Computed values

At the RPA@r²SCAN level, trigonal IrKTe2 (P-3m1, no. 164) shows a formation energy of -0.6 eV/atom.

According to GAM, monoclinic CaMoO4 (calcium molybdate) (P2/c, no. 13) (remark: doubtful: it includes the strain energy of another functional's geometry) has a formation energy of -2.2 eV/atom. Measurements on CaMoO4 (I41/a) find a formation enthalpy of -369.5 kcal/mol (298 K).

According to GGA-PBEsol, monoclinic GeSi5 (P2/m, no. 10) has a formation energy of 0.0 eV/atom.

According to GGA-PBEsol, orthorhombic SSiTe (I212121, no. 24) has a formation energy of -0.3 eV/atom.